Calculated properties

With r²SCAN, we obtain for tetragonal GaIn4IrY in No. 123 a number of electrons in occupied 5p states per In atom of 1.9, an occupied In 5p band center relative to the Fermi level of -3.69 eV, a number of electrons in occupied 4s states per Ga atom of 1.2, an occupied Ga 4s band center relative to the Fermi level of -6.17 eV, a number of electrons in occupied 4p states per Ga atom of 2.1 and an occupied Ga 4p band center relative to the Fermi level of -3.03 eV.

With r2SCAN+U, we obtain for Ba2VO4 in Pnma a number of electrons in occupied 5p states per Ba atom of 5.9, a band center ε_5p − E_VBM of occupied Ba states of -13.39 eV, a number of electrons in occupied 3d states per V atom of 3.1, a band center ε_3d − E_VBM of occupied V states of -4.44 eV, a number of electrons in occupied 2p states per O atom of 5.0 and a band center ε_2p − E_VBM of occupied O states of -4.42 eV.

Calculations on monoclinic Ba3La2N6U in No. 12 with r²SCAN yield a number of electrons in occupied 5p states per Ba atom of 5.9, a band center ε_5p − E_VBM of occupied Ba states of -12.87 eV, a number of electrons in occupied 5d states per La atom of 1.5, a band center ε_5d − E_VBM of occupied La states of -1.86 eV, a number of electrons in occupied 4f states per La atom of 0.2 and a band center ε_4f − E_VBM of occupied La states of -1.24 eV.

With r²SCAN, we obtain for tetragonal Co5GaMg2Si2 in No. 127 a number of electrons in occupied 3d states per Co atom of 8.1, an occupied Co 3d band center relative to the Fermi level of -1.98 eV, a number of electrons in occupied 4s states per Ga atom of 1.2, an occupied Ga 4s band center relative to the Fermi level of -7.31 eV, a number of electrons in occupied 4p states per Ga atom of 2.7 and an occupied Ga 4p band center relative to the Fermi level of -3.64 eV.